DFT results

PBE+D3(BJ) gives a sheet of BiAsN2F2 [C2/c] (2 layers) an ionisation energy of 6.05 eV.